tetragonal RuAl₂ intermetallic (I4/mmm, no. 139), (1 1 0)-oriented surface, t_film = 17.8 Å by DFT (PBE) → surface energy σ 1.71 J/m²
trigonal Ga₂In₂SSe₃ (P3m1, no. 156), neutral Se vacancy (V_Se) (site 2 of 3), (0001) biaxial strain ε = +1% (indexed on the ordered crystal's axes), 32 atoms per cell by PBE+D3(BJ) → average displacement of first-nearest-neighbor atoms away from the defect site -0.138 Å, largest host-atom relaxation distance 0.138 Å